Computed values

With DFT-PBEsol, we obtain for random substitution of aluminum by germanium in ruthenium monoaluminide [#221] (12% of Al sites, equivalent to 6.1 per 100 total lattice sites) a N(EF) of 0.74 states/(eV atom).

With LDA on PBEsol geometries, we obtain for random substitution of iridium by rhenium in iridium [#225] (concentration of 2.9 per 100 host sites) a N(EF) of 0.86 states/(eV atom).

Calculations on a free-standing 1.1 nm thick (111) film of OsSi [Pm-3m] (13 atomic layers, both faces Si-terminated) with PBEsol on rescaled r2SCAN geometries yield a N(EF) of 0.325 states/(eV atom).

Calculations on random substitution of silicon by indium in nickel monosilicide [#62] (24% of Si sites, equivalent to 12.0 per 100 total lattice sites) with DFT-PBEsol (remark: a cell changed shape, which a film might not allow) yield a N(EF) of 0.25 states/(eV atom).